Q: What does MS-B86bl give for Sr₂SiS₄ in P2₁/m?
A: The electron effective mass is 0.87 m₀.

Q: What does GGA-PBEsol give for hafnium germanate in Pmmn?
A: The electron effective mass is 0.27 m₀.

Q: What does r²SCAN give for CsSc₅S₈ in C2/m (remark: doubtful)?
A: The electron effective mass is 0.93 m₀.

Task: estimate the HSE06 result for Sn₂ZrSSe₅ in P3m1.
Answer: electron effective mass 0.44 m₀